Task: estimate the r2SCAN and HSE06 result for Ag2 F3 (C2/c).
Answer: ε_inf 3.63, ionic permittivity 6.96, refractive index n 1.91, birefringence 0.310, sub-bandgap reflectance 0.097 and electronic polarizability αe 8.15 Å³ per formula unit

Q: What does HSE06 give for La1 S6 Y3 (P2_1/m)?
A: The ε_inf is 5.88, the refractive index n is 2.42, the birefringence is 0.041, the sub-bandgap reflectance is 0.173 and the electronic polarizability αe is 35.7 Å³ per formula unit.